initial transition state for cleaving the Si-Si bond of Si(SiH3)(OH)2-SiH3 (cluster model of Si) with aqueous F⁻, 6 further explicit waters, etchant at 1 mol/L, associative path; at this point: Si-F forms by B3LYP-D4/C-PCM → Si-Si distance (bond to the leaving group) 2.380 Å, magnitude of the imaginary frequency 130 cm-1, Si-F distance (forming bond) 2.162 Å, angle between the forming bond and the bond to the leaving group 176 degrees